First-principles data

DFT-PBEsol gives La1 Mg2 Pd2 [I4/mmm, #139] (remark: without LO-TO splitting) a highest Γ-point phonon frequency of 316 cm⁻¹.

SevenNet-l3i5 (machine-learned potential) predicts that a neutral Fe vacancy in LaFe2Ga9 [P6/mmm] (24-atom cell, from the pure elements) has an energy of formation of 0.96 eV.

DFT-r2SCAN gives B substituting for Si (next to 4 Si) in GeSi2 [Pmna] (1 in 16) a substitution energy of 0.84 eV.

DFT-r2SCAN gives the (100) surface of Ti2Ag [I4/mmm] (7.3 Å film) an average nearest-neighbour interatomic distance of 2.758 Å, a distance between the top and bottom atomic planes of the slab of 5.844 Å and a smallest interatomic separation of 2.667 Å.

DFT-HSE06 gives the (11-20) surface plane of Ca1 N2 Ta1 [R-3m, #166] (9.4 Å film) (remark: doubtful: it includes the strain energy of another functional's geometry) a γ_surf of 1.85 J/m².

DFT-r2SCAN gives the (11-20) surface plane of La1 Si1 Zn1 [P6₃/mmc, #194] (4.2 Å film) an electronic DOS in a window of about ±0.2 eV centered on the Fermi energy of 0.980 states/eV per atom.

BEEF-vdW gives a Co(Mo) center in La2 Mo1 O6 [I4₁/acd, #142] (1 in 4) a total spin magnetic moment of the cell of 1.002 μB and a maximum local spin moment of 0.471 μB.

DFT (LDA) gives a P(Te) center in Be2 Se1 Te1 [I-42d, #122] (1 in 16) (remark: doubtful: it includes the strain energy of another functional's geometry) a substitution energy of 1.08 eV.

vdW-DF2 predicts that the (110) surface plane of Br5 In1 Tl4 [I4/m, #87] (14.6 Å film) (remark: doubtful: it includes the strain energy of another functional's geometry) has a γ_surf of 0.22 J/m².

DFT-r2SCAN gives Hf2 N2 Se1 [P6₃/mmc, #194] an average electron effective mass of 0.42 m0.

DFT-r2SCAN gives an As(P) center in Mg3 O14 P2 Pb3 Te1 [P321, #150] (1 in 4) (remark: doubtful) a substitution energy of 4.06 eV.

DFT-r2SCAN predicts that Ca3 N3 Ta1 [Cmcm, #63] has a heat of formation of -1.25 eV atom⁻¹.

DFT-PBEsol gives MoSi3C4 [Cm] an incompressibility of 216 GPa.

DFT-PBEsol predicts that S1 Sb3 Zr5 [P6₃/mcm, #193] has an electronic DOS in a window of about ±0.4 eV centered on the Fermi energy of 0.542 states/eV per atom.

r2SCAN+D3(BJ) predicts that a free-standing 2D crystal of O3-nickel dioxide (3 layers) has a CBM depth below vacuum of 7.07 eV.

PET-OMat-S (machine-learned potential) predicts that a neutral S(Se) center in Cu1 In5 S4 Se4 [P-42m, #111] (28-atom cell, from the pure elements) has an energy of formation of -0.04 eV.

DFT-PBEsol gives C1 N3 Ti3 V1 [R3m, #160] a heat of formation of -1.55 eV atom⁻¹.

DFT-HSE06 predicts that a neutral V(C) center (site 2 of 4) in C2 Ge2 Si3 [Cm, #8] (42-atom cell) has an electronic DOS in a window of about ±0.4 eV centered on the Fermi energy of 0.101 states/eV per atom.

v2-sregTM predicts that the (001) surface plane of Au2 Ca1 Mg4 [P4₂/mnm, #136] (6.7 Å film) (remark: doubtful) has an electronic DOS in a window of about ±0.2 eV centered on the Fermi energy of 0.538 states/eV per atom.

DFT-PBEsol predicts that a neutral V(Hf) center (next to 4 Se and 2 Te) in a sheet of Hf1 Se1 Te1 (27-atom cell) (remark: doubtful) has a CBM depth below vacuum of 4.58 eV.

SevenNet-l3i5 (machine-learned potential) gives Cu5 Ni5 Pt1 W1 [Cm, #8] a volume of 12.1 Å³/atom.

DFT-r2SCAN gives BeZn2Te2Se [Cm] a computed energy gap of 1.86 eV.

DFT-r2SCAN predicts that Mn3 Mo1 V4 [Im-3m, #229] (remark: doubtful) has an electronic DOS in a window of about ±0.4 eV centered on the Fermi energy of 0.587 states/eV per atom, a spin polarization near EF of -24.54 %, a maximum local spin moment of 2.786 μB and an enthalpy of mixing ΔH_mix from the Pm-3m end members VMo and VMn of -39.54 meV/atom.

mBEEF gives the (010) surface plane of Al3 Cu2 Hf1 Ni1 Sc2 [Amm2, #38] (6.0 Å film) a computed energy gap of 0.00 eV.